Calculated properties

RPBE run on •Si≡O3 defect near the interface of SiO2 on Si-strained Si0.75Ge0.25(110), 4.3 Å into the amorphous SiO2 from interface 2, total charge 0, reaction: Si-H + NH3 → Si-NH2 + H2 (remark: one path at one site in one model; an end point may not be fully relaxed; may include a change elsewhere in the stack; the path dips below its end; not checked against measurements) finished: energy of the final state relative to the neutral passivated site alone and NH3 in the gas = 0.92 eV